DFT results

Q: What does r2SCAN give for Cu migration by the vacancy mechanism in NiAl [Pm-3m] (on Al's site, paired with a vacancy of Al) (remark: not checked against measurements; activation energies built on it missed their lab check)?
A: The migration barrier in all three dimensions is 2.43 eV and the peak energy of the highest impurity–vacancy exchange step, measured from the most strongly bound impurity–vacancy pair is 2.43 eV.

Task: estimate the HSE06 on r²SCAN geometries result for Co diffusing by the vacancy mechanism in Ti2AlN [P6_3/mmc] (substitutional on the Al site, paired with V_Al) (remark: not checked against measurements; a hybrid on so coarse a k-mesh is unreliable in a metal; activation energies built on it missed their lab check).
Answer: Em in the (001) plane 0.95 eV and peak energy of the highest impurity–vacancy exchange step, measured from the most strongly bound impurity–vacancy pair 0.95 eV

Task: estimate the PBEsol result for the Ni adatom on Al-terminated D513 Ni2Al3(10-11) (ideal bulk truncation, energetically most favorable termination) (remark: the same calculation in r2SCAN missed its lab check on pure metals' adatoms; a lower path may exist).
Answer: migration energy Em for motion across [010] 1.98 eV and activation energy for diffusion perpendicular to [010] (formation + migration), stoichiometric crystal at 300 °C 2.74 eV

Task: estimate the RPBE result for the Al vacancy on Al/Ti-terminated L10 TiAl(101) (unreconstructed) (remark: the same calculation in r2SCAN missed its lab check on pure metals' adatoms; its lowest form is Ti vacancy plus Ti on Al's site; a lower path may exist; uses lower magnetic states in which it wasn't relaxed).
Answer: migration energy along [010] 0.89 eV, Ea of diffusion ∥ [010], formation energy included, stoichiometric crystal at 300 °C 2.25 eV, barrier height for diffusion in the [010] direction (lowest metastable state on the path taken as zero) 0.82 eV, migration energy Em for motion across [010] 2.82 eV, activation energy for diffusion perpendicular to [010] (formation + migration), stoichiometric crystal at 300 °C 4.18 eV and diffusion barrier across [010] measured from the lowest-energy metastable state on the pathway 2.75 eV

Q: What does HSE06 give for diffusion of the Ge interstitial or interstitialcy along the Σ5 (310)[001] symmetric tilt grain boundary in diamond-cubic Si (q = 0 e) (remark: not checked against measurements)?
A: The migration energy along [001] is 0.95 eV, the migration energy along [1-30] is 0.77 eV, the lowest-direction migration energy relative to bulk is 0.08 eV and the migration barrier in the easiest direction minus the bulk's, plus the segregation energy is -1.36 eV.

Q: What does RPBE give for Ru self-adatom on hcp Ru(11-21) (larger supercell (140 sites), unreconstructed surface) (remark: the same calculation in r2SCAN missed its lab check; this ideal face wouldn't be stable in equilibrium)?
A: The migration energy along [1-10] is 0.94 eV and the migration energy Em for motion across [1-10] is 0.94 eV.

Q: What does optB86b-vdW on r²SCAN geometries give for Ta migration by the interstitial mechanism in W2N [I41/amd] (remark: not checked against measurements; the host's order may not be its lowest; a lower path may be missing)?
A: The migration energy along [100] is 1.16 eV, the migration barrier in all three dimensions is 1.69 eV, the solution energy at the highest saddle point, relative to bulk Ta is 8.54 eV and the Em for the direct interstitial mechanism, solute never residing on a host site is 0.72 eV.

Task: estimate the PBEsol result for Cu self-adatom on fcc Cu(331) (unreconstructed) (remark: the same calculation in r2SCAN missed its lab check).
Answer: migration energy along [-110] 0.36 eV, E_f + Em for diffusion parallel to [-110] 0.71 eV, migration energy Em for motion across [-110] 0.85 eV and activation energy Q for diffusion across the [-110] direction, including formation and migration 1.20 eV

Task: estimate the RPBE result for O hopping between interstitial positions in nickel [Fm-3m] (path: the lowest for long-range travel).
Answer: Em 0.56 eV

Q: What does r2SCAN give for Sn migration by the interstitial mechanism in zinc-blende SiGe [F-43m] (an ordered alloy, path: the lowest for long-range travel, charge 0) (remark: not checked against measurements)?
A: The Em is 1.18 eV.

Task: estimate the RPBE on r²SCAN geometries result for Cu hopping between interstitial positions in niobium [Im-3m] (remark: not checked against measurements; activation energies built on it missed their lab check).
Answer: migration barrier in all three dimensions 0.04 eV

Task: estimate the PBEsol on r²SCAN geometries result for Co diffusing by the vacancy mechanism in molybdenum monocarbide [P-6m2] (substitutional on the C site, paired with V_C) (remark: not checked against measurements; activation energies built on it missed their lab check).
Answer: migration energy along [110] 2.37 eV, upper-bound migration barrier for diffusion in the (001) plane 2.44 eV, upper bound on the barrier to 3D long-range migration, Em 4.07 eV and peak energy of the highest impurity–vacancy exchange step, measured from the most strongly bound impurity–vacancy pair 2.37 eV

Task: estimate the HSE06 result for Pt migration by the interstitial mechanism in 3C-SiC [F-43m] (path: the lowest for long-range travel, charge 0) (remark: not checked against measurements).
Answer: Em 2.26 eV, pressure derivative of the migration barrier, dE_m/dP 1.1 Å3, lowest slope of migration energy vs. tensile biaxial strain in the (001) plane among hop orientations -73 meV/%, strain derivative of the migration barrier for biaxial strain in the (001) plane (tensile positive), maximum over orientations 6 meV/%, lower limit over orientations of the slope of hopping barrier versus tensile strain, uniaxial loading along [110] -199 meV/% and (∂Em/∂ε)_max over orientations, uniaxial stress along [110], tension positive 121 meV/%

Task: estimate the PBEsol result for diffusion of the Hf_La-Va_La complex in A-type lanthanum oxide (path: the lowest for long-range travel within one plane, charge -2) (remark: not checked against measurements).
Answer: Em 1.92 eV

Q: What does PBEsol on r²SCAN geometries give for Pt hopping between interstitial positions in cobalt disilicide [Fm-3m] (remark: not checked against measurements)?
A: The migration barrier in all three dimensions is 3.13 eV and the solution energy at the highest saddle point, relative to bulk Pt is 2.56 eV.

Q: What does RPBE give for the Si vacancy on Si-terminated W5Si3-type W5Si3(110) (ideal cut) (remark: the same calculation in r2SCAN missed its lab check on pure metals' adatoms; a lower path may exist; uses lower magnetic states in which it wasn't relaxed; another, rearranged cut of this plane is lower)?
A: The migration energy Em for motion across [001] is 2.09 eV and the activation energy for diffusion perpendicular to [001] (formation + migration), stoichiometric crystal at 300 °C is 2.31 eV.

Task: estimate the PBEsol on r²SCAN geometries result for Ta diffusing by the vacancy mechanism in tungsten disilicide [I4/mmm] (substitutional on the W site, paired with V_W) (remark: not checked against measurements; a structure wasn't relaxed in its final electronic state; an upper bound; activation energies built on it missed their lab check).
Answer: Em in the (001) plane 6.97 eV, upper bound on the barrier to 3D long-range migration, Em 9.85 eV and peak energy of the highest impurity–vacancy exchange step, measured from the most strongly bound impurity–vacancy pair 6.45 eV

Q: What does r2SCAN give for Ru hopping between interstitial positions in tantalum [Im-3m] (remark: not checked against measurements; a lower path may be missing; activation energies built on it missed their lab check)?
A: The migration barrier in all three dimensions is 0.33 eV.

Q: What does PBEsol give for Zr on Si's site paired with one Si vacancy in zirconium disilicide [Cmcm] (remark: the same calculation in r2SCAN missed its lab check on diffusion in compounds; a lower path may exist)?
A: The migration barrier along the a axis is 2.30 eV, the diffusion activation energy Q along the a axis, defect formation plus migration, stoichiometric composition at 300 °C is 6.54 eV, the b-axis migration barrier is 2.49 eV and the activation energy Q for diffusion ∥ b, defect formation energy plus migration barrier, stoichiometric compound at 300 °C is 6.73 eV.

Q: What does RPBE on r²SCAN geometries give for Ru diffusing by the vacancy mechanism in tantalum disilicide [P6_222] (substitutional on the Ta site, paired with V_Ta) (remark: not checked against measurements; an upper bound; activation energies built on it missed their lab check)?
A: The migration energy along [001] is 5.54 eV, the upper bound on the barrier to 3D long-range migration, Em is 5.71 eV and the peak energy of the highest impurity–vacancy exchange step, measured from the most strongly bound impurity–vacancy pair is 3.94 eV.

Q: What does PBEsol give for Ti migration by the vacancy mechanism in MgO [Fm-3m] (path: the lowest for long-range travel, on Mg's site, paired with a vacancy of Mg, charge 0) (remark: not checked against measurements)?
A: The Em is 2.95 eV, the pressure derivative of the migration barrier, dE_m/dP is 8.6 Å3, the lowest slope of migration energy vs. tensile biaxial strain in the (001) plane among hop orientations is -159 meV/%, the strain derivative of the migration barrier for biaxial strain in the (001) plane (tensile positive), maximum over orientations is -95 meV/%, the lower limit over orientations of the slope of hopping barrier versus tensile strain, uniaxial loading along [110] is -155 meV/% and the (∂Em/∂ε)_max over orientations, uniaxial stress along [110], tension positive is 6 meV/%.

Q: What does PBEsol give for P hopping between interstitial positions in cubic aluminum arsenide (path: the lowest for long-range travel, charge +1) (remark: not checked against measurements)?
A: The Em is 0.58 eV.

Task: estimate the r2SCAN result for Fe diffusing by the vacancy mechanism in nickel monosilicide [Pnma] (at a Ni lattice site with a paired Ni vacancy, cell axes ordered b < a < c) (remark: not checked against measurements; an upper bound; activation energies built on it missed their lab check).
Answer: migration energy along [010] 2.51 eV, upper bound on the barrier to 3D long-range migration, Em 2.86 eV and peak energy of the highest impurity–vacancy exchange step, measured from the most strongly bound impurity–vacancy pair 2.39 eV

Task: estimate the r2SCAN result for Co hopping between interstitial positions in tantalum carbide [Fm-3m] (remark: not checked against measurements).
Answer: migration barrier in all three dimensions 2.47 eV and solution energy at the highest saddle point, relative to bulk Co 7.15 eV

Q: What does PBEsol give for S migration by the interstitial mechanism in HfO2 [Pca21] (path: the lowest for long-range travel along one line, charge +2) (remark: not checked against measurements)?
A: The Em is 0.95 eV.

Q: What does optB86b-vdW on r²SCAN geometries give for Rh diffusing by the vacancy mechanism in molybdenum [Im-3m] (substitutional on the Mo site, paired with V_Mo) (remark: not checked against measurements)?
A: The migration barrier in all three dimensions is 1.13 eV, the peak energy of the highest impurity–vacancy exchange step, measured from the most strongly bound impurity–vacancy pair is 0.78 eV and the Eb(solute–vacancy), with Eb > 0 for attraction is 0.47 eV.

Q: What does RPBE give for the Si adatom on the C49-type TiSi2(021) surface terminated by Si atoms (terminating atoms displaced, lowest energy found at the periodicity of the truncated bulk) (remark: the same calculation in r2SCAN missed its lab check on pure metals' adatoms; uses lower magnetic states in which it wasn't relaxed)?
A: The migration energy along [100] is 0.36 eV, the Ea of diffusion ∥ [100], formation energy included, stoichiometric crystal at 300 °C is 0.71 eV and the barrier height for diffusion in the [100] direction (lowest metastable state on the path taken as zero) is 0.34 eV.

Task: estimate the r2SCAN result for Al self-adatom on fcc Al(100) (unreconstructed) (remark: this method missed its lab check).
Answer: activation energy for migration 0.32 eV and activation energy of diffusion, formation plus migration 0.80 eV

Q: What does optB86b-vdW on r²SCAN geometries give for Mo diffusing by the vacancy mechanism in zirconium diboride [P6/mmm] (substitutional on the Zr site, paired with V_Zr) (remark: not checked against measurements; activation energies built on it missed their lab check)?
A: The Em in the (001) plane is 6.43 eV, the upper bound on the barrier to 3D long-range migration, Em is 8.40 eV and the peak energy of the highest impurity–vacancy exchange step, measured from the most strongly bound impurity–vacancy pair is 6.43 eV.

Task: estimate the RPBE result for Al_i in Al3Y [P6_3/mmc] (remark: the same calculation in r2SCAN missed its lab check on diffusion in compounds).
Answer: migration barrier in the basal plane 0.10 eV, Ea for diffusion in the a–b plane, formation energy included, stoichiometric material at 300 °C 3.15 eV, migration barrier along c 0.28 eV, Ea of diffusion along [001], formation energy included, stoichiometric material at 300 °C 3.33 eV and migration barrier along the c axis relative to the lowest metastable state on the path 0.21 eV

Task: estimate the RPBE result for diffusion of the Al self-interstitial along the coincidence interface of IrAl(110) with Ta-terminated WC-type TaN(0001) (near-coincidence 9:16 cell, rotated through 5.9°, TaN layer under -0.4% and -4.2% in-plane strain) (remark: the same calculation in r2SCAN missed its lab check; an idealized interface).
Answer: migration energy along [001] 1.58 eV, migration energy along [1-10] 1.58 eV, lowest-direction migration energy relative to bulk 1.07 eV and migration barrier in the easiest direction minus the bulk's, plus the segregation energy -2.60 eV

Q: What does PBEsol give for diffusion of the Al vacancy along the (112)[1-10] symmetric tilt grain boundary in θ-CuAl2 (remark: not checked against measurements)?
A: The migration energy along [1-10] is 1.24 eV, the migration energy along [11-1] is 1.24 eV, the lowest-direction migration energy relative to bulk is 0.72 eV and the migration barrier in the easiest direction minus the bulk's, plus the segregation energy is -0.70 eV.